Within r²SCAN, NdMnSi (P4/nmm) is found to have a net non-4f magnetic moment of 0.00 μB per formula unit.